First-principles data

## rhombohedral Ba₃Mg₂Al₇ intermetallic [R3̄m, rhombohedral], silicon on the aluminum site (Si_Al) (6-fold site), substitution level 1/28
r2SCAN results
remark: doubtful
substitution energy E_sub: 0.07 eV